{"compound": "NbTe2", "system": "sheet", "method": "GGA-PBEsol", "work function [eV]": 5.05}
{"compound": "TiSnSe4", "system": "sheet, +1.5% biaxial strain in its plane", "method": "LDA", "work function [eV]": 5.88}
{"compound": "MoTe4W", "system": "free-standing 2D crystal, strained +1% along both in-plane axes", "method": "PW91", "work function [eV]": 4.58}
{"compound": "ZrSeTe", "system": "sheet, +1.5% biaxial strain in its plane", "method": "vdW-DF-cx", "remark": "doubtful", "work function [eV]": 4.88}
{"compound": "Ga2SeTe2", "system": "sheet", "method": "GGA-PBE", "remark": "doubtful", "work function [eV]": 5.33}
{"compound": "Se4SnZr", "system": "free-standing 2D crystal, +2.4% in-plane uniaxial strain perpendicular to the shortest lattice vector", "method": "GGA-PBE", "work function [eV]": 5.91}
{"compound": "AsNbS4", "system": "sheet", "method": "RPBE+SOC", "remark": "doubtful", "work function [eV]": 5.68}
{"compound": "CoTe2", "system": "sheet, -1% biaxial strain in its plane", "method": "AM05", "work function [eV]": 4.67}